Computed values

[SG4] TaNiB in Cmcm, (001) surface, 6.1 Å film: computed band gap E_g = 0.00 eV
[HISS] Zr4TaN4 in I4/m, (001) surface, 9.2 Å film: electronic DOS in a window of about ±0.2 eV centered on the Fermi energy = 0.215 states/eV per atom
[MS0] AlIn₅Sb₆ in No. 115, neutral antimony vacancy (V_Sb) (site 3 of 3), 24-atom supercell, elemental reference states (remark: doubtful: it includes the strain energy of another functional's geometry): formation energy = 2.54 eV
[WC] FeCsF₄ in No. 129, substitutional barium impurity at the cesium site (Ba_Cs) (site 2 of 2), sublattice concentration 1/4 (remark: not the ground state): net spin magnetic moment per cell = 19 Bohr magnetons, highest spin magnetic moment among all atomic sites = 4.019 Bohr magnetons
[HISS] Ti2VO5 in C2/c, Sn substituting for Ti, 1 in 8: computed largest energy gap near the Fermi level = 1.029 eV, computed E_LUMO − E_HOMO = 1.029 eV, net spin magnetic moment per cell = 12 Bohr magnetons, highest spin magnetic moment among all atomic sites = 2.240 Bohr magnetons
[GGA-PBEsol] Al₂Ti₅C₃ in No. 166, substitutional silicon impurity at the aluminum site (Si_Al), sublattice concentration 1/8: electronic DOS in a window of about ±0.4 eV centered on the Fermi energy = 0.337 states/eV per atom
[optB88-vdW] La₄Te₂SeS in No. 10 (remark: doubtful: the average over energy may be far from the value at the Fermi level itself, and can even change the other way): electronic DOS in a window of about ±0.4 eV centered on the Fermi energy = 0.453 states/eV per atom
[GGA-PBEsol] tantalum phosphide in No. 109, substitutional manganese impurity at the tantalum site (Mn_Ta), sublattice concentration 1/18 (remark: doubtful): substitutional energy = 2.01 eV
[GGA-PBEsol] In3Se3S in R-3m: formation energy = -0.47 eV per atom
[r²SCAN] SnRh in No. 194, (10-10)-oriented surface, 10.1 Å slab: computed band gap E_g = 0.00 eV
[TM] NbTiSi₂As₂ in No. 99, neutral silicon vacancy (V_Si), 24 atoms per supercell: electronic DOS in a window of about ±0.4 eV centered on the Fermi energy = 0.381 states/eV per atom
[GGA-PBEsol] Ga₄MgSr in No. 191: formation energy = -0.34 eV per atom
[GGA-PBEsol] CoSrO₂Br in No. 63, substitutional tellurium impurity at the bromine site (Te_Br), sublattice concentration 1/6: electronic DOS in a window of about ±0.4 eV centered on the Fermi energy = 0.546 states/eV per atom, degree of spin polarisation around E_F = -78.43 %, net spin magnetic moment per cell = 10.93 Bohr magnetons, highest spin magnetic moment among all atomic sites = 1.537 Bohr magnetons
[r2SCAN+D3(BJ)] In3Ga3STe5 in Cm: average electron effective mass = 0.40 m₀
[r2SCAN+SOC] Y5AuTe4 in I4/m, (001) surface, 9.1 Å film: electronic DOS in a window of about ±0.2 eV centered on the Fermi energy = 0.602 states/eV per atom
[r²SCAN] HgMgI₂ in No. 166, (11-20)-oriented surface, 6.1 Å slab: E_vac − E_VBM = 6.04 eV
[PBEsol+DMFT] WRuO₅ in No. 38, (100) biaxial strain ε_∥ = -0.75%, ordered-cell indexing: largest persistent d-electron local moment in the paramagnet = 0.207 Bohr magnetons, instantaneous d-shell moment (maximum over sites) = 1.544 Bohr magnetons
[HSE06] IrCo in Pnma, (001) surface, 10.3 Å film: electronic DOS in a window of about ±0.2 eV centered on the Fermi energy = 0.310 states/eV per atom, degree of spin polarisation around E_F = -24.23 %, highest spin magnetic moment among all atomic sites = 2.355 Bohr magnetons
[r²SCAN] Ni₃Rh, (100) thin film, thickness ≈ 8 Å, indexed as {0001} in the underlying hexagonal cell, Pd substituted for the outermost Ni: electronic DOS in a window of about ±0.2 eV centered on the Fermi energy = 0.968 states/eV per atom, degree of spin polarisation around E_F = -53.50 %, highest spin magnetic moment among all atomic sites = 1.085 Bohr magnetons
[AM05] BaCaPt2Ga2 in P-3m1: electronic DOS in a window of about ±0.4 eV centered on the Fermi energy = 0.592 states/eV per atom
[r2SCAN+SOC] Y2ScGaN4 in C2/m, neutral Sc-on-Ga antisite, 32-atom cell, from the pure elements: formation energy = -4.32 eV
[HSE06] palladium(II) selenide in No. 131, (101)-oriented surface, 12.7 Å slab (remark: doubtful: it includes the strain energy of another functional's geometry): surface energy per unit area = 0.56 J/m²
[LDA] Ga₂In₃PSb₄ in No. 160, substitutional bismuth impurity at the antimony site (Bi_Sb) (site 2 of 4), sublattice concentration 1/16: electronic DOS in a window of about ±0.4 eV centered on the Fermi energy = 0.113 states/eV per atom
[GGA-PBEsol] BiPd₅Mg in No. 123, neutral magnesium vacancy (V_Mg), 28-atom supercell, elemental reference states: formation energy = 3.72 eV
[r²SCAN] Ga₃In₃P₂Sb₄ in No. 8, substitutional cadmium impurity at the indium site (Cd_In) (site 1 of 3), sublattice concentration 1/9: electronic DOS in a window of about ±0.4 eV centered on the Fermi energy = 0.138 states/eV per atom
[GGA-PBEsol] TiNb3Ni4 in I4mm: formation energy = -0.23 eV per atom
[MACE-MPA-0 (machine-learned potential)] Co₂IrW in No. 63, (010)-oriented surface, 8.9 Å slab: surface energy per unit area = 3.00 J/m²
[HSE03] L12 GaFe₃ in No. 221: electronic DOS in a window of about ±0.4 eV centered on the Fermi energy = 0.502 states/eV per atom, degree of spin polarisation around E_F = -47.99 %, highest spin magnetic moment among all atomic sites = 3.034 Bohr magnetons; vs experiment: GaFe3 (Fm-3m): ordered moment = 1.5 μB (for Fe, 298 K, site A)
[HSE06] ZnBa₂NAs in No. 11: computed E_g^dir = 1.423 eV
[HSE06] Cu₂SrO₄ in No. 88, substitutional selenium impurity at the oxygen site (Se_O), sublattice concentration 1/16: substitutional energy = 2.66 eV
[AM05] BiAg₃Au₄ in No. 51, neutral silver vacancy (V_Ag) (site 3 of 3), 32-atom supercell, elemental reference states (remark: doubtful: it includes the strain energy of another functional's geometry): formation energy = 0.97 eV
[rVV10] ZrHf₃S₇Te in No. 156, substitutional tantalum impurity at the zirconium site (Ta_Zr), sublattice concentration 1/4: substitutional energy = 1.70 eV